| compound | system | functional | remark | result |
|---|---|---|---|---|
| rearranged form of fluorinated α-Al2O3(1-102), with terminal F and bridging F, after adsorbing 6.6 HF per nm² | reaction HF(g) → HF(surface, split or whole), 1.22 nm² cell | HSE06//r2SCAN+rVV10 | not checked against measurements; a rebuilt layer, which a real surface needn't reach | mean reaction energy (from zero up to this coverage) -1.05 eV; mean reaction energy (from 4.9 per nm² up to this coverage) -0.68 eV |
| initially bare Au(111), after adsorbing 4.6 O per nm² | reaction O(g) → O(surface), 0.87 nm² cell | r2SCAN+rVV10 | this method missed its lab check; a rebuilt layer, which a real surface needn't reach | mean reaction energy (from zero up to this coverage) -2.98 eV |
| hydroxylated rutile SnO2(110), with 4.7 terminal OH and 4.7 bridging OH per nm², after replacing 7.0 OH per nm² by Br | reaction OH(surface) + HBr(g) → Br(surface) + H2O(g), 1.29 nm² cell | HSE06//r2SCAN+rVV10 | not checked against measurements; sensitive to the slab's thickness | mean reaction energy (from zero up to this coverage) -0.11 eV; mean reaction energy (from 4.7 per nm² up to this coverage) 0.23 eV |
| Nb(110) + 3.3 S/nm² (adsorbed on the bare surface) | reaction 1/2 S2(g) → S(surface), 0.92 nm² surface cell | r2SCAN+rVV10 | this method missed its lab check | mean reaction energy (from zero up to this coverage) -4.44 eV; mean reaction energy (from 1.1 per nm² up to this coverage) -4.45 eV |
| α-quartz SiO2(10-10) with 7.6 vicinal silanols per nm², after adsorbing 4.6 HCl per nm² | reaction HCl(g) → HCl(surface, split or whole), 1.31 nm² surface cell | RPBE//r2SCAN+rVV10 | not checked against measurements | mean reaction energy (from zero up to this coverage) -0.02 eV; mean reaction energy (from 3.1 per nm² up to this coverage) -0.08 eV |
| Cl/AlN(101̄0) with 8.6 Cl atoms nm⁻² adsorbed on the originally clean surface | reaction 1/2 Cl2(g) → Cl(surface), 0.93 nm² surface cell | RPBE//r2SCAN+rVV10 | not checked against measurements; a rebuilt layer, which a real surface needn't reach | mean reaction energy (from zero up to this coverage) -1.46 eV; mean reaction energy (from 6.5 per nm² up to this coverage) -0.18 eV |
| I/TiN(100) with 5.6 I atoms nm⁻² adsorbed on the originally clean surface | reaction 1/2 I2(g) → I(surface), 0.71 nm² surface cell | RPBE//r2SCAN+rVV10 | not checked against measurements | mean reaction energy (from zero up to this coverage) -1.07 eV; mean reaction energy (from 2.8 per nm² up to this coverage) -0.83 eV |
| (100) surface of Si₀.₅Ge₀.₅, reconstructed p(2×2) with buckled dimers and initially bare, after adsorbing 3.3 Cl per square nanometre | reaction Cl(g) → Cl(surface), 1.23 nm² surface cell | RPBE//r2SCAN+rVV10 | r2SCAN+rVV10 missed its lab check on metals; one random arrangement of the alloy | mean reaction energy (from zero up to this coverage) -3.46 eV |
| initially bare α-MoO3(010), after replacing 7.0 O per nm² by S | reaction O(surface) + H2S(g) → S(surface) + H2O(g), 1.29 nm² surface cell | rev-vdW-DF2//r2SCAN+rVV10 | not checked against measurements; the slab may be too thin | mean reaction energy (from zero up to this coverage) -0.15 eV; mean reaction energy (from 5.4 per nm² up to this coverage) -0.15 eV |
| Al(100) + 3.1 N/nm² (adsorbed on the bare surface) | reaction N(g) → N(surface), 1.27 nm² surface cell | rev-vdW-DF2//r2SCAN+rVV10 | r2SCAN+rVV10 missed its lab check; a rebuilt layer, which a real surface needn't reach | mean reaction energy (from zero up to this coverage) -6.80 eV |
| Rh(100) + 3.5 H/nm² (adsorbed on the bare surface) | reaction 1/2 H2(g) → H(surface), 1.15 nm² surface cell | RPBE//r2SCAN+rVV10 | r2SCAN+rVV10 missed its lab check | mean reaction energy (from zero up to this coverage) -0.36 eV; mean reaction energy (from 0.9 per nm² up to this coverage) -0.37 eV |
| Ag(100) + 24.1 O/nm² (adsorbed on the bare surface) | reaction O(g) → O(surface), 1.33 nm² surface cell | r2SCAN+rVV10 | this method missed its lab check; a rebuilt layer, which a real surface needn't reach; the slab may be too thin | mean reaction energy (from zero up to this coverage) -3.33 eV |
| GaN(0001), with NH2 on three in four of the top Ga atoms and NH3 on the rest, after adsorbing 1.9 HCl per nm² | reaction HCl(g) → HCl(surface, split or whole), 1.05 nm² cell | HSE06//r2SCAN+rVV10 | not checked against measurements; a rebuilt layer, which a real surface needn't reach; the polar slab has an unscreened field | mean reaction energy (from zero up to this coverage) -1.45 eV; mean reaction energy (from 1.0 per nm² up to this coverage) -1.50 eV |
| Cl/β-Si₃N₄(0001) (reconstructed, no other adsorbates, Cl coverage 9.3 nm⁻²) | reaction 1/2 Cl2(g) → Cl(surface), 1.50 nm² surface cell | HSE06//r2SCAN+rVV10 | not checked against measurements; a rebuilt layer, which a real surface needn't reach; its edge-sharing tetrahedra may be unusually reactive | mean reaction energy (from zero up to this coverage) -1.53 eV; mean reaction energy (from 5.3 per nm² up to this coverage) -0.72 eV |
| H-terminated Ge(111) surface, one H atop each top Ge atom, after F substitution of 2.4 H nm⁻² | reaction H(surface) + HF(g) → F(surface) + H2(g), 1.25 nm² surface cell | rev-vdW-DF2//r2SCAN+rVV10 | r2SCAN+rVV10 missed its lab check on metals | mean reaction energy (from zero up to this coverage) -0.41 eV; mean reaction energy (from 0.8 per nm² up to this coverage) -0.40 eV |
| (010) surface of NiSi (indexed in Pnma with b as the shortest axis), initially clean, following adsorption of 21.3 oxygen atoms per nm² | reaction 1/2 O2(g) → O(surface), 1.13 nm² surface cell | r2SCAN+rVV10 | not checked against measurements; a rebuilt layer, which a real surface needn't reach; the starting surface has a lower form | mean reaction energy (from zero up to this coverage) -4.03 eV; mean reaction energy (from 14.2 per nm² up to this coverage) -3.84 eV |
| initially uncovered monoclinic-phase HfO₂ (1̄11) facet following adsorption of 5.3 HBr per square nanometre | reaction HBr(g) → HBr(surface, split or whole), 1.31 nm² surface cell | RPBE//r2SCAN+rVV10 | not checked against measurements; a rebuilt layer, which a real surface needn't reach | mean reaction energy (from 3.1 per nm² up to this coverage) -0.42 eV |
| 12.8 N atoms nm⁻² on initially bare CoSi₂(111) ending in a Si-Co-Si trilayer | reaction 1/2 N2(g) → N(surface), 1.10 nm² surface cell | r2SCAN+rVV10 | not checked against measurements; a rebuilt layer, which a real surface needn't reach | mean reaction energy (from zero up to this coverage) -1.44 eV; mean reaction energy (from 8.2 per nm² up to this coverage) -2.00 eV |
| F-terminated Si(111) (one F per top Si atom) with 1.7 F per nm² additionally adsorbed | reaction F(g) → F(surface), 1.15 nm² surface cell | rev-vdW-DF2//r2SCAN+rVV10 | r2SCAN+rVV10 missed its lab check on metals; a rebuilt layer, which a real surface needn't reach | mean reaction energy (from zero up to this coverage) -4.39 eV |
| 4H-SiC(0001̄) terminated by one H per top-layer C atom, after adsorption of 1.0 O nm⁻² | reaction O(g) → O(surface), 0.98 nm² surface cell | HSE06//r2SCAN+rVV10 | r2SCAN+rVV10 missed its lab check on metals; a rebuilt layer, which a real surface needn't reach; on the hexagonally stacked one of this polytype's two terraces | mean reaction energy (from zero up to this coverage) -4.27 eV |
| reconstructed clean C54-TiSi₂(001) after adsorption of 0.6 O per nm² | reaction O(g) → O(surface), 1.57 nm² surface cell | r2SCAN+rVV10 | not checked against measurements; a rebuilt layer, which a real surface needn't reach | mean reaction energy (from zero up to this coverage) -7.42 eV |
| initially bare rutile GeO2(110), after replacing 5.6 O per nm² by 2 Cl each | reaction O(surface) + 2 HCl(g) → 2 Cl(surface) + H2O(g), 1.07 nm² cell | RPBE//r2SCAN+rVV10 | not checked against measurements; a rebuilt layer, which a real surface needn't reach; sensitive to the slab's thickness | mean reaction energy (from zero up to this coverage) -0.97 eV; mean reaction energy (from 3.7 per nm² up to this coverage) -3.16 eV |
| diamond(100)-(2×1):H (one H on each dimer atom) with 1.0 HF/nm² adsorbed | reaction HF(g) → HF(surface, split or whole), 1.01 nm² surface cell | r2SCAN+rVV10 | this method missed its lab check on metals; a rebuilt layer, which a real surface needn't reach | mean reaction energy (from zero up to this coverage) 0.98 eV |
| H/ZrN(100) with 1.2 H atoms nm⁻² adsorbed on the originally clean surface | reaction 1/2 H2(g) → H(surface), 0.84 nm² surface cell | r2SCAN+rVV10 | not checked against measurements | mean reaction energy (from zero up to this coverage) -0.28 eV |
| OH-covered m-ZrO₂(001) with 7.5 nm⁻² bridge-bonded OH, after one-for-one Br-for-OH exchange of 5.6 OH nm⁻² | reaction OH(surface) + HBr(g) → Br(surface) + H2O(g), 1.07 nm² surface cell | RPBE//r2SCAN+rVV10 | not checked against measurements | mean reaction energy (from zero up to this coverage) 0.08 eV; mean reaction energy (from 3.7 per nm² up to this coverage) 0.22 eV |
| Ru(101̄0) + 6.5 I/nm² (adsorbed on the bare surface) | reaction I(g) → I(surface), 0.92 nm² surface cell | rev-vdW-DF2//r2SCAN+rVV10 | r2SCAN+rVV10 missed its lab check; its electronic state is in doubt; r2SCAN+rVV10's magnetism here may be an artefact | mean reaction energy (from zero up to this coverage) -3.41 eV |
| F adsorbed on clean cubic TaN(100), coverage 20.8 nm⁻² | reaction 1/2 F2(g) → F(surface), 0.77 nm² surface cell | r2SCAN+rVV10 | not checked against measurements; a rebuilt layer, which a real surface needn't reach; r2SCAN+rVV10's magnetism here may be an artefact; the slab may be too thin; the starting surface has a lower form | mean reaction energy (from zero up to this coverage) -4.64 eV; mean reaction energy (from 15.6 per nm² up to this coverage) -4.53 eV |
| H/NbN(100) with 2.6 H atoms nm⁻² adsorbed on the originally clean surface | reaction 1/2 H2(g) → H(surface), 0.78 nm² surface cell | RPBE//r2SCAN+rVV10 | not checked against measurements | mean reaction energy (from zero up to this coverage) 0.16 eV; mean reaction energy (from 1.3 per nm² up to this coverage) 0.17 eV |
| Cu(100) + 23.7 F/nm² (adsorbed on the bare surface) | reaction HF(g) → F(surface) + 1/2 H2(g), 1.01 nm² surface cell | RPBE//r2SCAN+rVV10 | r2SCAN+rVV10 missed its lab check; a rebuilt layer, which a real surface needn't reach | mean reaction energy (from zero up to this coverage) 0.48 eV |
| Cl/In₀.₅Ga₀.₅As(110) with 8.2 Cl atoms nm⁻² adsorbed on the originally clean surface | reaction 1/2 Cl2(g) → Cl(surface), 1.46 nm² surface cell | RPBE//r2SCAN+rVV10 | r2SCAN+rVV10 missed its lab check on metals; a rebuilt layer, which a real surface needn't reach; the alloy is an ordered stand-in | mean reaction energy (from zero up to this coverage) -1.36 eV; mean reaction energy (from 5.5 per nm² up to this coverage) -1.06 eV |
| Pd(111) + 22.9 F/nm² (adsorbed on the bare surface) | reaction HF(g) → F(surface) + 1/2 H2(g), 0.79 nm² surface cell | RPBE//r2SCAN+rVV10 | r2SCAN+rVV10 missed its lab check; a rebuilt layer, which a real surface needn't reach; r2SCAN+rVV10's magnetism here may be an artefact | mean reaction energy (from zero up to this coverage) 1.13 eV |
| initially uncovered monoclinic-phase WO₃ (001) facet following adsorption of 1.8 HCl per square nanometre | reaction HCl(g) → HCl(surface, split or whole), 1.08 nm² surface cell | RPBE//r2SCAN+rVV10 | not checked against measurements | mean reaction energy (from zero up to this coverage) 0.04 eV; mean reaction energy (from 0.9 per nm² up to this coverage) -0.18 eV |